{"formula": "ZnO", "sg": "No. 87", "case": "(110) surface plane, film thickness 11.6 Å", "xc": "HSE06", "E_surf [J/m^2]": 0.50}
{"formula": "ordered Zr₀.₇₅Ti₀.₂₅N", "sg": "No. 65", "case": "neutral interstitial H atom, 32-atom cell, μ_i = μ_i(pure element)", "xc": "r2SCAN+SOC", "formation energy E_f [eV]": 1.42}
{"formula": "BaCuZnAl", "sg": "R3m", "case": "neutral Cu vacancy, 32-atom cell, from the pure elements", "xc": "r2SCAN+D3(BJ)", "formation energy E_f [eV]": 0.77}
{"formula": "MgFe₃C", "sg": "No. 221", "xc": "r2SCAN", "theoretical band gap [eV]": 0.00}
{"formula": "UCd₂O₅", "sg": "No. 15", "case": "neutral native U interstitial, 32-atom cell, μ_i = μ_i(pure element)", "xc": "PBEsol", "formation energy E_f [eV]": -2.39}
{"formula": "Ag2SiTe3", "sg": "Cmc21", "case": "(010) surface, 3.8 Å film", "xc": "HSE06", "VBM depth below vacuum [eV]": 5.65}
{"formula": "double perovskite Ca₂ScOsO₆", "case": "(010) surface plane, film thickness 8.4 Å", "xc": "r2SCAN", "remark": "not the ground state", "VBM depth below vacuum [eV]": 4.90}
{"formula": "CdHg₃STe₃", "sg": "No. 160", "case": "Ga incorporated on the Cd sublattice, sublattice concentration 1/4", "xc": "optPBE-vdW", "remark": "doubtful: it includes the strain energy of another functional's geometry", "substitution energy E_sub [eV]": 0.37}